Calculated properties

According to DD-PBE0 on HSE06 geometries, a pair made of substitutional C on the Al site and substitutional Ge on the Al site in α-aluminium oxide (charge -1, spin 1/2, about C3 symmetry, nucleus: Al with 6 O at 1.89 to 1.94 Å, 2.95 Å from the atom with the most spin) (remark: this charge is never the stable one) has a quadrupole coupling constant CQ(²⁷Al) of 0.90 MHz and a local spin population from Voronoi analysis of 0.012 electrons.

At the r²SCAN on HSE06 geometries level, a pair made of substitutional Li on the Al site and substitutional Sc on the Al site in wurtzite aluminium nitride (P63mc) (charge +1, spin 3/2, about Cs symmetry, nucleus: Al with 4 N at 1.87 to 1.89 Å, 3.81 Å from the atom with the most spin, mean of 2 alike) shows a quadrupole coupling constant CQ(²⁷Al) of 3.26 MHz and a local spin population from Voronoi analysis of -0.004 electrons.